With SevenNet-0 (machine-learned potential), we obtain for KO3Cl [Pnma] (+6.75% shear strain between [001] and [100]) a strain energy per atom of 1.657 meV atom⁻¹ and a shearing stress (τ) of 0.404 GPa.
Calculations on MnCoSn2 [Fm-3m] (-2.4% biaxial strain in the (111) plane) with PBEsol (remark: not the ground state; doubtful) yield a strain energy per atom of -8.610 meV atom⁻¹.
Calculations on Sr3Zr2NbO9 (strontium zirconium niobium oxide) [P-3m1] (uniaxially strained by +1.5% along [11-20]) with PBE yield a strain energy per atom of 1.762 meV atom⁻¹ and a uniaxial stress (+ tensile, − compressive) of 2.689 GPa.
Calculations on GaAl6As6Sb [R3m] (-1% biaxial strain in the (0001) plane) with PET-OMat-S+D3(BJ) (machine-learned potential) yield a strain energy per atom of 2.213 meV atom⁻¹ and a direction-averaged in-plane stress σip (positive for tension) of -1.507 GPa.
With GFN1-xTB (tight binding), we obtain for SnGe6Si [P3m1] (-1.5% uniaxial strain along [0001]) a strain energy per atom of 1.832 meV atom⁻¹ and a uniaxial stress (+ tensile, − compressive) of -1.546 GPa.
Calculations on hexagonal diamond Si [P6_3/mmc] (ε_biax = -2.25% in the (0001) plane, all other strains zero) with modified Tersoff (force field) yield a strain energy per atom of 16.62 meV atom⁻¹ and a direction-averaged in-plane stress σip (positive for tension) of -6.212 GPa.
Calculations on Cu2In2Se3S [C2] (uniaxially strained by +0.8% along [010]) with WC yield a strain energy per atom of 0.155 meV atom⁻¹ and a uniaxial stress (+ tensile, − compressive) of 0.261 GPa.
With PET-OMat-S (machine-learned potential), we obtain for Hf6ZrN7 (hafnium zirconium nitride) [C2/m] (+1.6% (001) biaxial strain) a strain energy per atom of 8.525 meV atom⁻¹ and a direction-averaged in-plane stress σip (positive for tension) of 7.156 GPa.
Calculations on FeCrSi2 (iron chromium silicide) [P2_1] (ε = +3% along [100], all other strain components zero) with SevenNet-l3i5 (machine-learned potential) yield a strain energy per atom of 8.475 meV atom⁻¹ and a uniaxial stress (+ tensile, − compressive) of 7.533 GPa.
Calculations on TiNi4As2 (titanium nickel arsenide) [P4_2/mnm] (ε = +3% along [110], all other strain components zero) with MACE-MPA-0 (machine-learned potential) yield a strain energy per atom of 7.446 meV atom⁻¹ and a uniaxial stress (+ tensile, − compressive) of 5.828 GPa.
Calculations on PbZnSSe [P3m1] (uniaxially strained by +1.5% along [1-100]) with PBE+D3(BJ) yield a strain energy per atom of 1.133 meV atom⁻¹ and a uniaxial stress (+ tensile, − compressive) of 0.962 GPa.
Calculations on Pb2ZrTiO6 [Pmm2] (-2.25% biaxial strain in the (001) plane, other dimensions held) with PBE yield a strain energy per atom of 13.51 meV atom⁻¹ and a direction-averaged in-plane stress σip (positive for tension) of -7.079 GPa.
Calculations on LaYO3 (lanthanum yttrium oxide) [Cm] (-1% (001) biaxial strain) with LDA yield a strain energy per atom of 2.581 meV atom⁻¹ and a direction-averaged in-plane stress σip (positive for tension) of -2.656 GPa.
With PET-MAD-S 1.6 (machine-learned potential), we obtain for high quartz (SiO2) (uniaxially strained by -2.25% along [0001]) a strain energy per atom of 2.020 meV atom⁻¹ and a uniaxial stress (+ tensile, − compressive) of -2.077 GPa.
With PET-MAD-S 1.6 (machine-learned potential), we obtain for BiCl3 [Pm-3m] (+2% biaxial strain in the (001) plane) a strain energy per atom of 8.799 meV atom⁻¹ and a direction-averaged in-plane stress σip (positive for tension) of 1.694 GPa.
With MACE-MPA-0 (machine-learned potential), we obtain for intermetallic NiFe [R-3m] (ε = +2% along [11-20], all other strain components zero) a strain energy per atom of 3.621 meV atom⁻¹ and a uniaxial stress (+ tensile, − compressive) of 4.930 GPa.
With PBEsol, we obtain for Ti2VTa2C5 (titanium vanadium tantalum carbide) [R-3m] (ε_biax = +1.5% in the (0001) plane, all other strains zero) a strain energy per atom of 10.20 meV atom⁻¹ and a direction-averaged in-plane stress σip (positive for tension) of 10.40 GPa.
Calculations on Ag2HgSiO4 [Pc] (uniaxially strained by -0.8% along [010]) with SevenNet-l3i5 (machine-learned potential) yield a strain energy per atom of 0.135 meV atom⁻¹ and a uniaxial stress (+ tensile, − compressive) of -0.336 GPa.
Calculations on In3GaN4 (indium gallium nitride) [P3m1] (-1% (0001) biaxial strain) with CHGNet 0.3.0 (machine-learned potential) yield a strain energy per atom of 1.637 meV atom⁻¹ and a direction-averaged in-plane stress σip (positive for tension) of -1.707 GPa.
Calculations on θ-CuGa2 [P4/mmm] (+1.5% uniaxial strain along [110]) with CHGNet 0.3.0 (machine-learned potential) yield a strain energy per atom of 0.319 meV atom⁻¹ and a uniaxial stress (+ tensile, − compressive) of 0.359 GPa.
Calculations on Pb2SnTiO6 (lead tin titanium oxide) [R3m] (ε_biax = +2% in the (0001) plane, all other strains zero) with PBE yield a strain energy per atom of 9.413 meV atom⁻¹ and a direction-averaged in-plane stress σip (positive for tension) of 5.700 GPa.
Calculations on Mg3ZnCd2S3Se3 [Cm] (uniaxially strained by -3% along [010]) with PET-MAD-S 1.6 (machine-learned potential) yield a strain energy per atom of 4.128 meV atom⁻¹ and a uniaxial stress (+ tensile, − compressive) of -1.787 GPa.
With PBEsol, we obtain for matlockite-type BaFBr (uniaxially strained by +1.2% along [110]) a strain energy per atom of 0.479 meV atom⁻¹ and a uniaxial stress (+ tensile, − compressive) of 0.604 GPa.
Calculations on Sn3GeO8 [C2/m] (+1% (001) biaxial strain) with CHGNet 0.3.0+D3(BJ) (machine-learned potential) yield a strain energy per atom of 1.232 meV atom⁻¹ and a direction-averaged in-plane stress σip (positive for tension) of 1.653 GPa.